First-principles data

The (11-20) surface of B2PSb (R3m) (3.5 Å thin film) was studied in PBEsol, where its surface energy equals 1.0 J/m². Within PET-MAD-S 1.6 (machine-learned potential), LaAuPt2 (Cmcm) is found to have an elastic Debye temperature of 160.7 K.